Simulation summary

DFT (r2SCAN) gives hexagonal copper silicide Cu3Si (space group P63/mmc) an intermediate principal plasma energy normalized to the largest of 0.92, a total solar absorptance of a smooth, flat surface of 31 %, a visible light transmittance of a film 10 nm thick of 27 %, a plasmonic figure of merit −ε′/ε″ at 633 nm of 0.00, a reflectance (633 nm) of 41 % and a reflectance difference between polarizations at 633 nm of 17 points.